Computed values

GdZnAsO (100) (space group P4/nmm, tetragonal), 7.9-Å-thick slab by HSEsol → calculated E_gap 1.53 eV
Sr3Rh4Zn2 (110) (space group C2/m, monoclinic), 8.0-Å-thick slab by MS-PBEl (remark: doubtful: it includes the strain energy of another functional's geometry) → surface energy σ 0.98 J/m2
CGeSi3 (space group Imm2) by HSE06 hybrid DFT → calculated E_gap 0.00 eV
YGa6 (space group P4/nbm, tetragonal) by r2SCAN meta-GGA → DOS near EF (about ±0.4 eV) 0.140 states/eV per atom
MnCuGa, film, in (11-20) orientation,, thickness ~8 Å, Ni replacing the outermost Cu atoms by HSE06 hybrid DFT → calculated E_gap 0.00 eV
Rb2LiVS4 (010) (space group Fddd, orthorhombic), 13.0-Å-thick slab by DFT (PBEsol) → E_vac − E_CBM 3.94 eV
Ti2Rh6B (space group Fm-3m, cubic), point defect Ta_Ti, 1/8 substitution by DFT (PBEsol) → substitution energy E_sub 0.28 eV
CdZnGeO4 (space group Imma, orthorhombic), point defect Sb_Zn, 1/4 substitution by OFR2 (remark: doubtful: it includes the strain energy of another functional's geometry) → substitution energy E_sub 2.64 eV